DFT results

HSE predicts that orthorhombic Pb₂Sn₂SeS₃ (Cmmm) has a volume per atom of 26 Å³/atom.